Calculated properties

otherwise H-terminated Ge(110), reaction C2H4(g) → C2H4* (addition to dangling bonds; one C atom bonds to each site) at two top atoms that face each other across a trough (bare Ge and bare Ge), 1.36 nm² cell / rev-vdW-DF2//r²SCAN+rVV10 (remark: r2SCAN+rVV10 missed its lab check on barriers) / activation energy with respect to the adsorbed reactant 0.15 eV / apparent activation energy (TS relative to the separated reactants) -0.43 eV / backward reaction barrier 1.50 eV / overall energy barrier (largest rise from any state to a later one) 0.15 eV
TiN(100) (clean surface), surface Ti atom (bonded to 5 N, and to C of the adsorbate; 0.1 Å above the adsorbate-free surface's top heavy atom) beside the adsorbed product of the step ZnEt2 → ZnEt* + Et*, coverage 0.86 per nm² / RPBE ΔSCF on r²SCAN+rVV10 geometries (remark: its lab check passed, but had no case like this; its calibration, in a metal, may not carry over; the product may have lower forms) / E_B(Ti 2p3/2) (E_F = 0, calibrated to one experimental line) 455.02 eV
rutile SnO2 (space group P42/mnm, no. 136), Cd substitutional on Sn, net spin 1 μB at charge -1 and 0 μB at charge -2 / DFT-r2SCAN (remark: from an extrapolated curve; such barriers missed their lab check, and real ones can be far lower) / classical hole capture barrier at charge -2 from the configuration coordinate diagram 0.07 eV
wurtzite BeO, B substitutional on Be, charge +1 / r²SCAN + T-matrix (remark: not checked against measurements; the defect's scattering is probably a little low; a charged defect's resonance can depend on the cell's size) / first (lowest) phonon-scattering resonance frequency, from phase shifts, whether sharp or broad 17 THz
gaseous Sc(MeCp)2, name: bis(methylcyclopentadienyl)scandium / G0W0@ωB97X-D3(BJ)//ωB97X-D3(BJ) (remark: not checked against measurements) / negative of the energy of occupied level 1 relative to vacuum, counted from the highest, degenerate levels grouped 4.7 eV / negative of the energy of occupied level 2 relative to vacuum, counted from the highest, degenerate levels grouped 8.1 eV / negative of the energy of occupied level 3 relative to vacuum, counted from the highest, degenerate levels grouped 8.3 eV / negative of the energy of occupied level 4 relative to vacuum, counted from the highest, degenerate levels grouped 8.4 eV / negative of the energy of occupied level 5 relative to vacuum, counted from the highest, degenerate levels grouped 8.6 eV / negative of the energy of occupied level 6 relative to vacuum, counted from the highest, degenerate levels grouped 12.1 eV
Si, Cr-Ga pair (Cr_{i}–Ga_{Si}), charge 0, spin 5/2, about C3v symmetry, nucleus: Si with 3 Si at 2.34 to 2.39 Å, 1 Ga at 2.47 Å and 1 Cr at 2.74 Å, 2.74 Å from the atom with the most spin, mean of 3 alike / DD-PBE0 on HSE06 geometries / site spin magnetisation (Voronoi-cell integration) 0.067 electrons
[Cd(C6H4O2)2(H2O)2]²⁻(aq), distorted trigonal bipyramidal, singlet, ligand bound by 3 phenolic O; ligand, in any protonation state: catecholate / ωB97M-V/SMD//B3LYP-D4 with no outer waters / lowest Wiberg bond order from Cd to the ligand's phenolic O 0.16 / highest Wiberg bond order from Cd to the ligand's phenolic O 0.18 / WBI for the Cd–O_water bond 0.08
a-InGaZnO (In:Ga:Zn = 1:3:2), Zn atom (bonded to 5 O; 3.79 Å from the defect) at an O vacancy holding one H (charge -1; as H on metal; the missing O was bonded to 2 In, 1 Ga and 1 Zn; nearest metals Ga at 2.1 Å, In at 2.2 Å, Zn at 2.2 Å, In at 2.4 Å and Zn at 3.2 Å) / LAK on r²SCAN geometries (remark: such values missed their lab check; a learned potential made the glass; it may ionize in a larger cell; metals trap two of the electrons, and in HSE06 such forms are almost never as stable as charge +1) / zinc-67 quadrupolar coupling C_Q 26.9 MHz
α-quartz SiO2(0001) with 9.7 geminal silanols per nm² after 9.7 OH per nm² were exchanged for Cl, one impact of a neutral 25 eV Ar atom, incident along the normal, aimed at a point 0.1 Å from the highest Si atom, on a line that passes 1.31 Å from Cl 1.5 Å above the top and 0.10 Å from Si at the top, slab at 0 K / r²SCAN molecular dynamics (remark: one trajectory, not a mean) / maximum Cl recoil energy in the slab 7.98 eV
reaction MoO(acac)2(OH)* → MoO2(acac)2* + H* on Mo(111), acac: acetylacetonate / harmonic transition-state theory on rev-vdW-DF2 (remark: this method missed its lab check on barriers; the barrier may be far too high, as the path may not begin at the reactant's lowest pose) / log10(k_rev/s⁻¹) at 300 °C, per site at unit coverages 1.4
α-Al2O3, N-Hf pair (N_{O}–Hf_{Al}), charge 0, atom: Al with 1 N at 1.84 Å and 5 O at 1.87 to 2.01 Å, 1.8 Å from the defect / DFT-r2SCAN / ground-state Bader charge of Al 2.49 e / change in Al Bader charge relative to the perfect crystal -0.02 e
trigonal W2C (space group P-31m, no. 162), Zn in solid solution, rich limits set by the pure elements or spontaneous vacancies, ignoring other compounds / optB86b-vdW on r²SCAN geometries (remark: not checked against measurements) / equilibrium E_a for interstitial diffusion from the ground-state site, W-rich 4.33 eV / equilibrium E_a for interstitial diffusion from the ground-state site, C-rich 4.41 eV